DFT results

[DFT (PBEsol)] BaYCu₂Ga₂ (P3̄m1): average volume per atom = 22.2 Å3/atom